* P63mc phase of InN incorporating 2.0×10²¹ Sn atoms per cm³ in place of 6.25% of its In atoms, periodic charge-neutral doping, pristine r2SCAN lattice constants, SOC not included: LAK on r²SCAN geometries (remark: not checked against measurements) dopant scattering potential for electrons (rms matrix element times cell volume, between states 0.55 Å⁻¹ apart and 1.44 eV from the band edge) 40 eV Å³
* rutile GeO2 (P42/mnm) with Si at 4.17% of the Ge positions and a dopant density of 1.5 × 10²¹ /cm³, periodic charge-neutral doping, pristine r2SCAN lattice constants, SOC not included: TASK on r²SCAN geometries (remark: not checked against measurements) dopant scattering potential for electrons (rms matrix element times cell volume, between states 0.73 Å⁻¹ apart and 1.54 eV from the band edge) 43 eV Å³
* zirconium-doped cubic-phase SrTiO3 (Pm-3m) (Zr on 3.7% of Ti sites, 6.2×10²⁰ Zr atoms per cm³), periodic charge-neutral doping, pristine r2SCAN lattice constants, SOC not included: LAK on r²SCAN geometries (remark: not checked against measurements; forms that distort the whole host were lower) dopant scattering potential for electrons (rms matrix element times cell volume, between states 0.54 Å⁻¹ apart and 0.04 eV from the band edge) 44 eV Å³
* rhombohedral InGaZnO4 (R3m) with Se substituting for 11.1% of the Ga (1.4×10²¹ dopants per cm³), host crystal with unmixed Ga and Zn layers at its undoped r2SCAN lattice constants, regularly spaced neutral dopants on sites with mirror symmetry only, without spin-orbit effects: r2SCAN (remark: not checked against measurements; another form is close in energy, and other methods may prefer it) dopant scattering potential for electrons (rms matrix element times cell volume, between states 0.73 Å⁻¹ apart and 1.51 eV from the band edge) 100 eV Å³
* heavily F-doped α-Ga2O3 (R-3c), [F] = 6.5×10²⁰ cm⁻³ (1.04% of O sites), periodic charge-neutral doping, pristine r2SCAN lattice constants, SOC not included: r2SCAN (remark: not checked against measurements) dopant scattering potential for electrons (rms matrix element times cell volume, between states 0.59 Å⁻¹ apart and 1.04 eV from the band edge) 42 eV Å³
* In2O3 (Ia-3) with F on 1.04% of the O sites (4.8×10²⁰ cm⁻³), periodic array of neutral dopants, at the undoped r2SCAN lattice, no spin-orbit coupling: LAK on r²SCAN geometries (remark: not checked against measurements) dopant scattering potential for electrons (rms matrix element times cell volume, between states 0.54 Å⁻¹ apart and 0.99 eV from the band edge) 51 eV Å³
* MgZnO2 (Pmc2₁) with Nb replacing 3.12% of the Zn atoms, a dopant density of 6.6×10²⁰ cm⁻³, ordered alloy, periodically repeated neutral dopants, lattice constants fixed at the undoped r2SCAN values, no SOC: r2SCAN (remark: not checked against measurements) dopant scattering potential for electrons (rms matrix element times cell volume, between states 0.56 Å⁻¹ apart and 0.78 eV from the band edge) 62 eV Å³